DFT results

formula & system & method & remark & result \\
\hline
amorphous InGaZnO4 quenched at 270 K/ps & O atom (bonded to 2 In and 1 Zn; to 2 In and 2 Zn without the defect; 2.99 Å from the defect) at an O vacancy holding one H (charge +1; as H on metal; the missing O was bonded to 1 In, 1 Ga and 2 Zn; nearest metals Zn at 1.6 Å, In at 2.2 Å, Zn at 2.6 Å, Ga at 3.1 Å and In at 3.4 Å) & LAK on r²SCAN geometries & such values missed their lab check; a learned potential made the glass; includes a lasting rearrangement of the glass & nuclear quadrupole coupling constant C_Q of ¹⁷O 3.92 MHz \\
α-cristobalite SiO2(101) slab with a surface concentration of 4.9 F atoms per nm² & ligand transfer F* + AlCl(CH3)2 → CH3* + AlFCl(CH3), which hands CH3 to a top Si atom (originally bonded to 3 O and 1 F), A = 1.63 nm² per surface cell & HSE06-D3(BJ)//r²SCAN+rVV10 & not checked against measurements & E_ads of the reactant prior to reaction (more negative = stronger binding) -0.59 eV; reaction energy from the separated reactants to the separated products -0.61 eV; final-state energy before desorption, relative to the separated reactants -1.28 eV; desorption energy of the product molecule 0.67 eV \\